DFT results

| formula | symmetry | method | remark | volume per atom [A^3/atom] |
|---|---|---|---|---|
| trigonal barium iridium tin oxide BaIrSnO6 | No. 149 | mBEEF | not the ground state | 15.9 |
| cubic potassium mercury selenide K2HgSe | No. 225 | WC | - | 30.2 |